Calculated properties

| compound | symmetry | method | field gradient Vzz (Na) [×10²¹ V/m²] | field gradient's asymmetry (Na) | quadrupole coupling size (Na) [MHz] | highest NQR line (Na) [MHz] | field gradient Vzz (Cr) [×10²¹ V/m²] | field gradient's asymmetry (Cr) |
|---|---|---|---|---|---|---|---|---|
| Na2Cr(CO3)(PO4) | P21/m | r2SCAN+U | 1.00 | 0.66 | 2.52 | 1.35 | -0.43 | 0.22 |